Calculations on Gd3Ag3Si2Ge [P-62m] with HSE (remark: doubtful: it includes the strain energy of another functional's geometry) yield a ΔE_mix vs. P-62m GdAgSi and P-62m GdAgGe of 0.075 meV per atom.